{"formula": "TiNbTa2Si8", "sg": "C222", "case": "1 + 1 superlattice", "xc": "PBE", "mean distance from Nb to its 14 nearest neighbours [Å]": 2.872}